Simulation summary

Compound & Space group & System & Functional & Remark & Result \\
\hline
Ga3Al3NAs5 & Pmm2 & (001) biaxial strain, ε = -0.8% & PBE & - & longest Ga–neighbour distance in the first coordination sphere 2.452 Å; out-of-plane strain normal to (001) 0.744 % \\
alpha-Ga & - & ε_[010] = +2.4%, uniaxial & PBEsol & - & longest Ga–neighbour distance in the first coordination sphere 2.774 Å; mean lateral strain ε_lat -0.460 % \\
LiGaAsCl & I2_12_12_1 & (010) biaxial strain, ε = +2% & PBE & doubtful & longest Ga–neighbour distance in the first coordination sphere 2.698 Å \\
Ga4NAs3 & Cmmm & 4 GPa & PBE & - & longest Ga–neighbour distance in the first coordination sphere 2.778 Å; volume change -5.350 % \\
GaAl2N3 & Immm & (001) biaxial strain, ε = +2% & PBE & - & longest Ga–neighbour distance in the first coordination sphere 2.124 Å; out-of-plane strain normal to (001) -0.587 % \\
Sc4GaN5 & C2/m & -1% biaxial strain in the (100) plane & PBE & - & longest Ga–neighbour distance in the first coordination sphere 2.278 Å; out-of-plane strain normal to (100) 0.608 % \\
GaAl2Sb3 & Imm2 & ε_[010] = +1%, uniaxial & PBE & - & longest Ga–neighbour distance in the first coordination sphere 2.701 Å; mean lateral strain ε_lat -0.241 % \\
Ga5AlP6 & C222 & (001) biaxial strain, ε = -1.2% & r²SCAN & - & longest Ga–neighbour distance in the first coordination sphere 2.353 Å; out-of-plane strain normal to (001) 1.040 % \\
GaAlO3 & Cm & (001) biaxial strain, ε = +0.8% & PBE & - & longest Ga–neighbour distance in the first coordination sphere 2.123 Å; out-of-plane strain normal to (001) -0.422 % \\
LiGaCl4 & C2/m & +1.5% uniaxial strain along [010] & PBE+D3(BJ) & - & longest Ga–neighbour distance in the first coordination sphere 2.471 Å; mean lateral strain ε_lat -0.350 % \\
In2Ga3Sb5 & Imm2 & ε_[100] = -2.4%, uniaxial & r²SCAN & - & longest Ga–neighbour distance in the first coordination sphere 2.672 Å; mean lateral strain ε_lat 0.595 % \\
In2GaPAs2 & Cm & (001) biaxial strain, ε = -1% & PBEsol & - & longest Ga–neighbour distance in the first coordination sphere 2.470 Å; out-of-plane strain normal to (001) 0.867 % \\
InGaAs2 & Aem2 & ε_[001] = -1.5%, uniaxial & r²SCAN & - & longest Ga–neighbour distance in the first coordination sphere 2.493 Å; mean lateral strain ε_lat 0.500 % \\
In2GaP3 & Imm2 & ε_[001] = -2.4%, uniaxial & r²SCAN & - & longest Ga–neighbour distance in the first coordination sphere 2.406 Å \\
GaAlB2N4 & Amm2 & ε_[100] = +1%, uniaxial & PBEsol & - & longest Ga–neighbour distance in the first coordination sphere 1.892 Å; mean lateral strain ε_lat -0.164 % \\
Ga3TeSe2 & Cm & (001) biaxial strain, ε = -1.2% & PBE+D3(BJ) & - & longest Ga–neighbour distance in the first coordination sphere 2.671 Å; out-of-plane strain normal to (001) 0.437 % \\
Sc2GaAl & Cmmm & +2.4% biaxial strain in the (100) plane & PBE & - & longest Ga–neighbour distance in the first coordination sphere 3.220 Å; out-of-plane strain normal to (100) -2.012 % \\
InGa3Se4 & Cm & (100) biaxial strain, ε = +0.8% & r2SCAN+D3(BJ) & - & longest Ga–neighbour distance in the first coordination sphere 2.580 Å; out-of-plane strain normal to (100) -0.554 % \\
Ga2Al3 & C2/m & (001) biaxial strain, ε = -2.4% & PBE & - & longest Ga–neighbour distance in the first coordination sphere 3.025 Å; out-of-plane strain normal to (001) 3.343 % \\
InGa3O6 & Cm & 4.5 GPa & PBEsol & - & longest Ga–neighbour distance in the first coordination sphere 2.075 Å; volume change -8.539 % \\
InGaO3 & Cm & (100) biaxial strain, ε = +1.5% & PBE & - & longest Ga–neighbour distance in the first coordination sphere 2.147 Å; out-of-plane strain normal to (100) -2.368 % \\
MgGa2S2Se2 & C2 & (001) biaxial strain, ε = +0.75% & PBEsol & - & longest Ga–neighbour distance in the first coordination sphere 2.413 Å; out-of-plane strain normal to (001) -0.558 % \\
InGaAsP & Cm & (010) biaxial strain, ε = -1% & PBEsol & - & longest Ga–neighbour distance in the first coordination sphere 2.495 Å; out-of-plane strain normal to (010) 0.686 % \\
beta-Ga2O3 & C2/m & (001) biaxial strain, ε = +4.5% & PBEsol & - & longest Ga–neighbour distance in the first coordination sphere 2.135 Å; out-of-plane strain normal to (001) -2.451 % \\
InGa2AlP4 & Pm & ε_[001] = -1%, uniaxial & PBE & - & longest Ga–neighbour distance in the first coordination sphere 2.414 Å; mean lateral strain ε_lat 0.234 % \\
Cu6GaPb & Pmm2 & -2% uniaxial strain along [100] & PBEsol & - & longest Ga–neighbour distance in the first coordination sphere 2.854 Å; mean lateral strain ε_lat 0.944 % \\
Sc6GaN7 & Immm & (001) biaxial strain, ε = -0.5% & PBEsol & - & longest Ga–neighbour distance in the first coordination sphere 2.222 Å; out-of-plane strain normal to (001) 0.247 % \\
GaAlN2 & Pm & -1.5% biaxial strain in the (100) plane & PBEsol & - & longest Ga–neighbour distance in the first coordination sphere 2.112 Å; out-of-plane strain normal to (100) 0.708 % \\
InGaAsSb & Pmm2 & 3 GPa & PBE & - & longest Ga–neighbour distance in the first coordination sphere 2.627 Å; volume change -5.409 % \\
LaPdGa2 & Cmmm & ε_[001] = -2%, uniaxial & PBE & - & longest Ga–neighbour distance in the first coordination sphere 2.619 Å; mean lateral strain ε_lat 0.588 % \\
Ga4Al2N3P3 & Cm & (100) biaxial strain, ε = -4.5% & PBEsol & - & longest Ga–neighbour distance in the first coordination sphere 2.332 Å; out-of-plane strain normal to (100) 4.007 % \\
ScGaAlN3 & Imm2 & +2% biaxial strain in the (001) plane & PBE & - & longest Ga–neighbour distance in the first coordination sphere 2.240 Å; out-of-plane strain normal to (001) -0.775 % \\